Computed values

Within DFT (r2SCAN), (10$\bar{1}$0) cleavage through a layer of substitutional Mn on Ta sites in hexagonal tantalum nitride (TaN) (space group P$\bar{6}$m2, no. 187) (WC prototype, Mn coverage 2.95 nm⁻², i.e. 1 Mn per 4 primitive in-plane cells, charge-neutral supercell, cut through an interplanar gap of 1.70 Å, one face N-terminated and the other Ta-terminated) (remark: not checked against measurements; r2SCAN probably overstates the clean faces' magnetism) is found to have a change in rigid work of separation per Mn atom relative to the pure crystal of -2.42 eV, a maximum traction under rigid separation of 50.7 GPa and a relative change in cohesive strength (peak traction) vs. the pure crystal of -19.5 %.